Computed values

Rh (Fm$\bar{3}$m), cleavage along a (111) plane doped with Al at Rh sites, Al areal density 4.0 nm⁻², i.e. 1 per 4 in-plane primitive cells, uncharged cell, interlayer spacing 2.19 Å at the cut | RPBE on rescaled r²SCAN geometries (remark: not checked against measurements) | change in work of separation per Al solute atom vs. the undoped crystal, without surface relaxation 0.00 eV | σ$_{max}$ of the rigid traction–separation curve (estimated at the r²SCAN peak position) 29.3 GPa | relative shift of the maximum traction from the pure-crystal value, estimated at the opening of maximum traction in r2SCAN -1.6 %
Ru (P63/mmc), cleavage through a sheet of Al on Ru sites in the (0001) plane, 3.95 Al per nm² or 1 per 4 primitive cells of the plane, neutral cell, cut between atomic planes 2.13 Å apart | r²SCAN (remark: not checked against measurements) | change in work of separation per Al solute atom vs. the undoped crystal, without surface relaxation -0.93 eV | peak tensile stress in unrelaxed cleavage 36.2 GPa | relative change in peak traction with respect to the pure crystal -8.6 %
Cu (Fm$\bar{3}$m), cleavage along a (111) plane doped with Al at Cu sites, Al areal density 4.52 nm⁻², i.e. 1 per 4 in-plane primitive cells, uncharged cell, interlayer spacing 2.06 Å at the cut | r²SCAN (remark: not checked against measurements) | change in work of separation per Al solute atom vs. the undoped crystal, without surface relaxation -0.22 eV | peak tensile stress in unrelaxed cleavage 21.7 GPa | relative change in peak traction with respect to the pure crystal -2.4 %
Co (P6$_3$/mmc), cleavage along a (0001) plane doped with Al at Co sites, Al areal density 4.78 nm⁻², i.e. 1 per 4 in-plane primitive cells, uncharged cell, interlayer spacing 1.98 Å at the cut | r²SCAN+rVV10 on rescaled PBEsol geometries (remark: not checked against measurements) | change in work of separation per Al solute atom vs. the undoped crystal, without surface relaxation -0.57 eV | maximum traction under rigid separation (estimated at the PBEsol peak-traction opening) 34.3 GPa | peak traction change Δσ$_{max}$/σ$_{max}$,0 relative to the pure crystal (estimated at the PBEsol peak opening) -7.0 %